DFT results

* Si(100)-(2×1) passivated with one Cl per dimer atom (two per dimer), etch step (*Si)2GeCl2 + Cl2(g) → (*Si)GeCl3 + *SiCl (Cl2 breaking the Ge-Si back bond; once the site has reacted with 1 Cl2; Ge in place of the reacting Si atom), 1.18 nm² supercell: HSE06-D3(BJ)//r²SCAN+rVV10 (remark: not checked against measurements; includes the strain of a crowded layer) adsorption energy before reaction (negative if bound) -0.19 eV, reaction energy (from the separated reactants to the product) -2.25 eV